First-principles data

[HSE06 hybrid DFT] single oxygen vacancy flanked by 2 N that substitute for 2 O, near the interface of amorphous HfO2 on amorphous In3GaZn2O8, 0.5 Å into the amorphous In3GaZn2O8 from interface 1 (remark: one site in one model; the glass itself may hold the carrier; the defect moves or rebonds away from this site; a nearby site is lower; a lower state of another sort isn't counted; this method missed its lab check): thermodynamic transition level ε(+4/0) relative to the valence band maximum of amorphous In3GaZn2O8 = 2.13 eV
[r2SCAN meta-GGA] a-Al2O3/a-In3GaZn2O8 interface with a nearby oxygen vacancy, 0.4 Å into the amorphous In3GaZn2O8 from interface 1 (remark: one site in one model; one charge is only metastable; the glass itself may hold the carrier; a lower structure may be missing; the same calculation in HSE06 missed its lab check): thermodynamic transition level ε(+2/0) relative to the valence band maximum of amorphous In3GaZn2O8 = 2.04 eV